PBEsol predicts that Mg4BeCdTe6 (#8) has a calculated energy gap of 2.13 eV.
HSE06 predicts that RbY2CsS4 (#187) has a calculated energy gap of 3.25 eV.
HSE06 gives Tl2ZrCl4IBr (#8) a calculated energy gap of 3.51 eV.
PBEsol gives L12-ordered Ni3Co (under biaxial strain of +1.6% in the (001) plane) a calculated energy gap of 0.00 eV.
HSE06 predicts that CaInFeF6 (#156) has a calculated energy gap of 2.03 eV.
DD-RSH-CAM gives ZrSnO4 (#65) a calculated energy gap of 5.26 eV.
HSE06 predicts that Mg2GaAl2 (P2/m) has a calculated energy gap of 0.00 eV.
HISS gives Sc3LaAl8 (P3m1) a calculated energy gap of 0.00 eV.